Simulation summary

compound; symmetry; method; result
tetragonal Ga3ZnAs4; I-42m; r²SCAN; "interband ε2 (0.5 eV) 2.1; interband ε2 (0.75 eV) 6.4; interband ε2 (1 eV) 7.5; interband ε2 (1.25 eV) 6.3; interband ε2 (1.5 eV) 3.1; interband ε2 (2 eV) 1.3"
Ce4CS3; P2/c; r²SCAN; "mean Bader charge (Ce) 1.61 e; mean Bader charge (C) -2.07 e; mean Bader charge (S) -1.46 e"
triclinic LiBr7; P-1; r2SCAN+rVV10; "elastic constant (C45) -0.8 GPa; elastic constant (C46) 0.4 GPa; elastic constant (C56) 0.3 GPa"
monoclinic Mo6AgSe6; C2/m; r2SCAN+rVV10; "nearest neighbours (Mo–Se) 2.59 Å; nearest neighbours (Ag–Se) 2.73 Å"
CaCuSi2; Cmcm; r²SCAN; "interband ε2 (0.5 eV) 17; interband ε2 (0.75 eV) 16; interband ε2 (1 eV) 16; interband ε2 (1.25 eV) 12; interband ε2 (1.5 eV) 11; interband ε2 (2 eV) 14"
tetragonal Co2CaB2; I4/mmm; r²SCAN; "permittivity at 633 nm (ε1) 0.22; permittivity at 633 nm (ε2) 12"
TaNi14Si; P4/mmm; r²SCAN; "mean Bader charge (Ta) 1.32 e; mean Bader charge (Ni) -0.12 e; mean Bader charge (Si) 0.41 e"
CuGaOS; P21/c; r²SCAN; "electron density of states mass 0.18 m_e; effective density of conduction states at 300 K 1.9e+18 per cm³; distance to the next conduction band 2.46 eV; hole mass 1.8 m_e; hole density of states mass 4.4 m_e; effective density of valence states at 300 K 2.3e+20 per cm³"
triclinic Cu2V3P6TeO24; P1; HSE; calculated band gap 1.5 eV
orthorhombic MoV2Zr; Immm; r²SCAN; "absorption of a small sphere in water (400 to 700 nm) 11 μm²/μm³; absorption of a small sphere in water (700 to 1350 nm) 4.5 μm²/μm³"
cubic Ga2LaCa; Fm-3m; r²SCAN; "colour CIELAB (L*) 85; colour CIELAB (a*) -4; colour CIELAB (b*) -3; colour CIELAB (C*) 5"
monoclinic MgPbK2O4; P2/m; r2SCAN shifted to the HSE06 gap; "onset of direct absorption at 1 per μm 3.16 eV; calculated onset above band gap 0.41 eV; onset of direct absorption at 10 per μm 3.84 eV; direct absorption at 589 nm 0.00 per μm; efficiency of an ideal solar cell 0.5 μm thick by direct absorption 2.6 %"